Computed values

amorphous In-Ga oxide (In:Ga = 3:1), O atom (neighbours In at 2.11 Å (which has 5 O), In at 2.14 Å (5 O), In at 2.25 Å (5 O), In at 2.55 Å (5 O); 2.35 Å from the defect) at an O vacancy (charge +2; the missing O was bonded to 3 In; nearest metals In at 2.2 Å, In at 2.3 Å, In at 2.4 Å, Ga at 3.6 Å and Ga at 3.8 Å); r2SCAN (remark: such values missed their lab check; a learned potential made the glass; includes a lasting rearrangement of the glass); ¹⁷O NMR quadrupolar coupling parameter C_Q: 4.27 MHz; quadrupole asymmetry parameter η: 0.61
electron-attachment-induced cleavage of vapor-phase HfCl4(C2H4) into neutral HfCl3(C2H4) and the atomic chlorine anion; CCSD(T)//ωB97X-D3(BJ) (remark: not checked against measurements); 0 K thermochemical threshold energy: 0.69 eV
two-step iridium thermal ALD on an Ir(100) substrate with an Ir(hfacac)(CO)2–H2O pulse sequence, doses: 10 Pa for 2 s then 100 Pa for 10 s, with 5 s purges, hfac: hexafluoroacetylacetonate; a mean-field microkinetic model on r²SCAN+rVV10//rev-vdW-DF2 (worse than guessing on published processes) (remark: this model missed its lab check; the model has no sink for the precursor's carbon, so any that stays limits growth; no sign that the precursor is stable); top of the ALD temperature window over a 50 to 400 °C sweep: 400 °C
a-Zn2SiO4, reaction Si-O + H2 → Si-H + H-O of one molecule with one Si-O bond, one representative bond, r = 1.68 Å, attacked atom Si (neighbors O ×4), leaving atom O (neighbors Si ×1, Zn ×3, angles to the bond 87°/108°/108°); transition-state theory on r²SCAN+rVV10 (remark: not checked against measurements; a learned potential made the glass; other bonds change too; reducing the cations instead may be far more favourable; the highest of 2 saddles; no tunnelling or back reaction); pre-exponential factor including the ZPE term at 25 °C (log10 of the value in s⁻¹): 11.4; pre-exponential factor including the ZPE term at 400 °C (log10 of the value in s⁻¹): 11.9; pre-exponential factor including the ZPE term at 900 °C (log10 of the value in s⁻¹): 12.0
Ag(111) slab, initially bare, with N surface coverage of 3.5 atoms per square nanometre, in-plane supercell area: 0.86 nm2; r²SCAN+rVV10 (remark: a rebuilt layer, which a real surface needn't reach); nbb,broken per simulation cell: 5
zinc blende aluminum arsenide (F-43m), interstitial silicon atom, charge state +2; r²SCAN + T-matrix (remark: not checked against measurements; the defect's scattering is probably a little low; a charged defect's resonance can depend on the cell's size); frequency of the lowest phonon-scattering resonance, sharp or broad, determined from scattering phase shifts: 1.6 THz
diamond-cubic germanium, phosphorus substitutional next to a carbon substitutional, at the measured lattice, charge -1, C3v symmetry, local vibrational mode: the 2nd highest of 2, 2-fold degenerate; HSE06; harmonic mode frequency ω (64-site supercell, Brillouin zone sampled at one point): 357 cm-1
the second transition state in the aqueous oxidation of the Si-Si bond of SiHF2-SiH3 (a cluster model of silicon) by H2O2 with HCl, 3 further explicit waters, etchant at 1 mol/L, its parts already together, multistep oxidation; at this point: 2 Si-O bonds form, Si-Si breaks, O-O breaks and H transfer; B3LYP-D4/C-PCM; internuclear distance of the scissile Si–Si bond to the leaving group: 2.426 angstrom; imaginary-mode frequency νi (magnitude): 451 cm-1; Si···O distance for the bond being formed: 2.862 angstrom; angle θ between the incipient bond and the bond to the leaving group (LG): 106 °